Computed values

HSE03 run on tetragonal AuMoV2 (No. 129), (100)-oriented surface, 9.2 Å film (remark: doubtful: it includes the strain energy of another functional's geometry) finished: surface energy = 2.39 J/m²
vdW-DF-cx run on Ta2Nb2Mn (I4/mmm), (001) surface, 8.1 Å film (remark: doubtful: it includes the strain energy of another functional's geometry) finished: surface energy = 3.29 J/m²
PBEsol run on Ti2MnFe (Fm-3m), (110) surface, 6.2 Å film finished: surface energy = 2.83 J/m²
SCAN+rVV10 run on tetragonal ScY2Mg (No. 99), (110)-oriented surface, 12.4 Å film (remark: doubtful: it includes the strain energy of another functional's geometry) finished: surface energy = 1.13 J/m²
SCAN run on monoclinic ordered Ge0.5Si0.5O2 (No. 14), (001)-oriented surface, 9.4 Å film (remark: doubtful: it includes the strain energy of another functional's geometry) finished: surface energy = 1.98 J/m²
MACE-MPA-0 (machine-learned potential) run on tetragonal Rh5Y4Sr (No. 123), (110)-oriented surface, 4.8 Å film finished: surface energy = 0.94 J/m²
rev-vdW-DF2 run on tetragonal TaHfSi (No. 129), (100)-oriented surface, 7.6 Å film (remark: doubtful: it includes the strain energy of another functional's geometry) finished: surface energy = 2.70 J/m²
GAM run on tetragonal aluminum monoxycarbide (Al2CO) (No. 122), (110)-oriented surface, 7.8 Å film finished: surface energy = 1.63 J/m²
r2SCAN+rVV10 run on cubic GaRh2Mn (No. 225), (110)-oriented surface, 10.6 Å film finished: surface energy = 2.29 J/m²
PBEsol run on monoclinic Ni2Pt4Co3 (No. 12), (001)-oriented surface, 15.0 Å film finished: surface energy = 2.66 J/m²
PBEsol run on trigonal ordered Ba0.5Sr0.5ZnSi0.5Sn0.5 (No. 156), (11-20)-oriented surface, 8.9 Å film finished: surface energy = 0.82 J/m²
PBEsol run on orthorhombic Al6Ir5 (No. 71), (001)-oriented surface, 6.3 Å film finished: surface energy = 1.99 J/m²
BEEF-vdW run on antifluorite dimagnesium carbide, (111)-oriented surface, 15.7 Å film finished: surface energy = 0.94 J/m²
SCAN+rVV10 run on hexagonal PtY3Mg3Si2 (No. 189), (10-10)-oriented surface, 6.2 Å film (remark: doubtful: it includes the strain energy of another functional's geometry) finished: surface energy = 1.51 J/m²
r2SCAN+D3(BJ)-ATM run on Mg3RuRh2Sn3 (P-62m), (10-10) surface, 19.5 Å film finished: surface energy = 1.52 J/m²
r2SCAN+SOC run on Nb8Mo (I4/mmm), (110) surface, 13.8 Å film (remark: doubtful: it includes the strain energy of another functional's geometry) finished: surface energy = 2.26 J/m²